Simulation summary

With HSE06 hybrid DFT, we obtain for O replacing N adjacent to O replacing N in aluminum nitride (charge -1, spin 1/2, about C1 symmetry, nucleus: O with 3 Al at 1.79 to 1.85 Å, part of the defect, 3.8 Å from the atom with the most spin) (remark: this charge is never the stable one; rough, as it's sensitive to the k-mesh) a ¹⁷O A-tensor eigenvalue of smallest magnitude of -5.96 MHz, a ¹⁷O HFC principal value Aii (second largest in magnitude) of -6.01 MHz, a ¹⁷O A-tensor eigenvalue of largest magnitude of -6.39 MHz and a core-polarization contribution to the ¹⁷O isotropic hyperfine coupling constant of -0.13 MHz.
Calculations on Ni replacing Al in α-alumina (charge -2, spin 1/2, about C1 symmetry, nucleus: O with 3 Al at 1.79 to 1.90 Å and 1 Ni at 2.24 Å, 2.24 Å from the atom with the most spin) with HSE06 hybrid DFT yield a ¹⁷O A-tensor eigenvalue of smallest magnitude of -21.5 MHz, a ¹⁷O HFC principal value Aii (second largest in magnitude) of -21.6 MHz, a ¹⁷O A-tensor eigenvalue of largest magnitude of -34.1 MHz and a core-polarization contribution to the ¹⁷O isotropic hyperfine coupling constant of 2.44 MHz.
With HSE06 hybrid DFT, we obtain for Tc replacing Si in quartz (silica) (#154) (charge 0, spin 1/2, about C2 symmetry, nucleus: O with 2 Si at 1.61 Å, 3.95 Å from the atom with the most spin, mean of 2 alike) (remark: the ground state is unsure) a ¹⁷O A-tensor eigenvalue of smallest magnitude of -0.05 MHz, a ¹⁷O HFC principal value Aii (second largest in magnitude) of -0.12 MHz, a ¹⁷O A-tensor eigenvalue of largest magnitude of -1.12 MHz and a core-polarization contribution to the ¹⁷O isotropic hyperfine coupling constant of 0.17 MHz.
With HSE06 hybrid DFT, we obtain for Al replacing Ga adjacent to Fe replacing Ga in monoclinic gallium oxide (charge +1, spin 2, on the Ga site with 6 O at a mean 2.00 Å and the Ga site with 6 O at a mean 2.00 Å, about C1 symmetry, nucleus: O with 2 Ga at 1.87 to 1.99 Å, 1 Al at 1.97 Å and 1 Fe at 2.18 Å, 2.18 Å from the atom with the most spin) (remark: the ground state is unsure) a ¹⁷O A-tensor eigenvalue of smallest magnitude of -7.95 MHz, a ¹⁷O HFC principal value Aii (second largest in magnitude) of -8.00 MHz, a ¹⁷O A-tensor eigenvalue of largest magnitude of -20.3 MHz and a core-polarization contribution to the ¹⁷O isotropic hyperfine coupling constant of 2.99 MHz.